Simulation summary

At the ωB97M-V//r²SCAN+rVV10 with a CCSD(T) cluster correction level, the etch step (*O)2SiF(OH) + HF(g) + H2O(g) → (*O)SiF2(OH) + *OH + H2O(g) (HF breaking the Si-O back bond, with H2O as the proton's relay) on amorphous SiO₂ surface with an OH density of 4.1 nm⁻² (at a site where one Si atom starts bonded to F at 1.59, O at 1.59, O at 1.61, O at 1.63 Å, 1.45 nm² cell) (remark: r2SCAN+rVV10 missed its lab check on barriers; one patch of a glass that a learned potential made; one site of one small amorphous model; the reference surface relaxed to a lower form; the surface is metastable, as it has a lower form) shows an activation energy E_a, referenced to the adsorbed state of 0.42 eV.
At the RPBE//r²SCAN+rVV10 level, the etch step (*Si)3Si(OH) + HF(g) → (*Si)2SiF(OH) + *SiH (HF breaking the Si-Si back bond) on OH/Si(111) at 1 ML coverage (one OH on every topmost Si) (1.15 nm² cell) (remark: r2SCAN+rVV10 missed its lab check on barriers) shows a forward barrier from the adsorbed state of 1.86 eV, an E(TS) − E(separated reactants) of 1.46 eV and an E_a (reverse) of 1.54 eV.